DFT results

Formula & Symmetry & System & Theory & Remark & Result \\
\hline
Sc-Al-Ir compound ScAlIr$_2$ & P4/mmm & - & PET-OMAD-S (machine-learned potential) & doubtful: the cell and its end members may not have kept one structure & mixing energy relative to ScIr and AlIr in the Pm-3m structure -5.691 meV/atom \\
barium ruthenium iridium arsenide (BaRuIrAs$_2$) & I-4m2 & - & DFT-HSE06 & - & minimum optical phonon frequency ω$_{min}$ at the Γ point (imaginary modes negative) 74.18 cm^-1 \\
scandium hafnium nitride (Sc$_2$HfN) & Immm & (001)-plane biaxial strain: +1.2% & DFT (LDA) & - & D(E) averaged from about 0.2 eV below to about 0.2 eV above E$_F$ 0.881 states/eV per atom; mean Fermi velocity ⟨v$_F$⟩ 2.663 10⁵ m/s \\
K2BaSnI6 & R3 & +1.6% uniaxial strain along [11-20] & MACE-MPA-0 (machine-learned potential) & without LO-TO splitting & highest phonon wavenumber at q = 0 (without LO–TO splitting) 99 cm^-1 \\
AgCuHgSnS$_4$ & I-4 & under biaxial strain of +1.5% in the (100) plane, other dimensions fixed & r²SCAN+D3(BJ) & - & E$_{strained}$ − E$_{unstrained}$ 4.265 meV/atom; mean in-plane stress σ$_∥$ (positive = tensile) 1.953 GPa \\
Hf-Ni-Zn compound HfNiZn$_2$ & F-43m & - & MACE-MPA-0 (machine-learned potential) & - & longitudinal sound velocity v$_l$ (polycrystalline) 4.202 km/s; transverse wave speed c$_T$ in a polycrystalline solid 1.946 km/s; Debye temperature from elastic wave velocities 265.3 K \\
Ru-Ni compound Ru$_3$Ni & P-6m2 & - & DFT-r2SCAN & - & in-plane ρ$_0$ × λ (⊥ c) 5.368 10⁻¹⁶ Ω m²; out-of-plane (c-axis) ρλ product 8.082 10⁻¹⁶ Ω m² \\
hafnium zirconium carbide (HfZr$_2$C$_3$) & P3m1 & (0001)-plane biaxial strain: -1.6% & SevenNet-l3i5 (machine-learned potential) & - & minimum optical phonon frequency ω$_{min}$ at the Γ point (imaginary modes negative) 67.34 cm^-1 \\
CsKRb2Te2 & P-3m1 & - & DFT-r2SCAN & - & Debye temperature from elastic wave velocities 115.5 K \\
GaPSSe3 & P1 & - & DFT (LDA) & - & ΔE$_f$ -0.30 eV per atom \\
beryllium cadmium tin phosphide (BeCdSn$_2$P$_4$) & I-4 & - & DFT-r2SCAN & - & harmonic mean of the directional hole effective masses 0.213 mₑ; polycrystalline shear modulus in the Voigt-Reuss-Hill approximation 41.34 GPa; E$_{Hill}$ 104.1 GPa; elastic stiffness constant C$_{11}$ 107.8 GPa; elastic stiffness constant C$_{12}$ 53.00 GPa \\
Ni-Ag-In compound NiAg$_2$In$_4$ & R-3m & - & optB86b-vdW & - & D(E) averaged from about 0.2 eV below to about 0.2 eV above E$_F$ 0.436 states/eV per atom \\
Pb$_5$ZnSe$_2$Te$_4$ & P3m1 & - & PET-OMAD-S (machine-learned potential) & - & minimum optical phonon frequency ω$_{min}$ at the Γ point (imaginary modes negative) -25.04 cm^-1 \\
copper indium iron sulfide (Cu$_3$InFe$_2$S$_6$) & C2 & - & DFT-PBEsol & not the ground state & mean interatomic distance between indium and its 4 nearest neighbouring atoms 2.483 Å; mean interatomic distance between iron and its 4 nearest neighbouring atoms 2.226 Å \\
CaYGe2 & Amm2 & - & DFT-r2SCAN & - & e-ph coupling constant 0.492; 300 K electron mean free path 4.576 nm \\
ordered In$_{0.6}$Al$_{0.4}$As & R3m & +4.5% strain along [0001], no Poisson relaxation & r²SCAN50 & - & calculated electronic band gap 2.86 eV \\
VPt & Pm-3m & on the lattice of VRu & DFT-HSE06 & doubtful & D(E) averaged from about 0.2 eV below to about 0.2 eV above E$_F$ 0.515 states/eV per atom; degree of spin polarisation around E$_F$ 64.09 % \\
calcium zinc oxide (Ca$_2$ZnO$_3$) & P-3m1 & - & DFT-r2SCAN & - & m$_e$* 0.40 mₑ \\
PNO & I2$_1$2$_1$2$_1$ & +1.6% [100] uniaxial strain & DFT-r2SCAN & - & minimum optical phonon frequency ω$_{min}$ at the Γ point (imaginary modes negative) 223.4 cm^-1; mean electronic dielectric constant ε$_∞$ 3.021; directionally averaged long-wavelength refractive index 1.738 \\
barium strontium arsenide (Ba$_2$SrAs$_2$) & P-3m1 & (0001)-plane biaxial strain: -0.75% & PET-OMAD-S (machine-learned potential) & - & E$_{strained}$ − E$_{unstrained}$ 0.834 meV/atom; mean in-plane stress σ$_∥$ (positive = tensile) -0.534 GPa \\
TiNbRu2 & Fm-3m & - & DFT (LDA) & without LO-TO splitting & highest phonon wavenumber at q = 0 (without LO–TO splitting) 218 cm^-1 \\
rubidium sodium indium bromide (RbNaIn$_2$Br$_4$) & P2/m & in the KNaIn$_2$Br$_4$ lattice & DFT-PBEsol & without LO-TO splitting & highest phonon wavenumber at q = 0 (without LO–TO splitting) 126 cm^-1 \\
yttrium platinum germanide (YPt$_2$Ge$_2$) & I4/mmm & - & RPA@r²SCAN & - & ΔE$_f$ -0.82 eV per atom \\
tantalum titanium nitride (Ta$_2$Ti$_3$N$_5$) & P-6m2 & in the Ta$_2$W$_3$N$_5$ lattice & DFT-r2SCAN & doubtful: two programs disagree under PBEsol & net spin moment 0.28 μ_B/atom \\